Ba₃SeTe₂ (P3m1), P3m1 ordering, 31% unlike pairs by GGA-PBE (remark: doubtful: it includes the strain energy of another functional's geometry) → energy measured from that of the P6̄m2 ordering with an unlike-pair fraction of 38% -6.410 meV per atom
ordered Hf₀.₃₇₅Zr₀.₆₂₅N (P3m1) by MACE-MPA-0 (machine-learned potential) → energy measured from that of the P6̄m2 ordering with an unlike-pair fraction of 38% 2.079 meV per atom
BrCl₂K₃ (P6̄m2), P6̄m2 ordering, 25% unlike pairs by DFT-LDA (remark: doubtful: it includes the strain energy of another functional's geometry) → energy measured from that of the P6̄m2 ordering with an unlike-pair fraction of 38% -2.012 meV per atom
Br₂ClK₃ (P3m1), P3m1 ordering, 12% unlike pairs by rSCAN (remark: doubtful: it includes the strain energy of another functional's geometry) → energy measured from that of the P6̄m2 ordering with an unlike-pair fraction of 38% 0.709 meV per atom